Calculated properties

amorphous Si2N2O with 1.7 NH2, 3.4 OH and 3.4 NH per nm², etch step (*NH)2(*O)Si(OH) + H2O(g) → (*NH)2Si(OH)2 + *OH (H2O breaking the Si-O back bond), at the Si that starts bonded to O at 1.62, O at 1.66, N at 1.70 and N at 1.73 Å, whose 1.66 Å bond breaks, 1.18 nm² cell / r²SCAN+rVV10 (remark: one patch of a glass that a learned potential made; one site of one small amorphous model; the surface is metastable, as it has a lower form) / Hirshfeld atomic charge q(H) of the reacting atom at the TS: 0.11 e
hydroxylated monoclinic ZrO2(-111) surface bearing 4.5 bridging OH per nm², reaction O-H* + HfCp(NMe2)3 → O-Hf(C5H5)(NMe2)2* + HNMe2 (first ligand exchange), slab area 1.33 nm² per cell / r²SCAN+rVV10 / Hirshfeld atomic charge q of the H reaction center at the transition state: 0.06 e / Hirshfeld atomic charge q of the Hf reaction center at the transition state: 0.90 e / Hirshfeld atomic charge q of the N reaction center at the transition state: -0.20 e / energy of the slab's highest occupied state with respect to vacuum after reaction and desorption of any gaseous byproduct: -4.67 eV / E_LUMO − E_vac of the slab after reaction, with any gaseous byproduct removed: -2.11 eV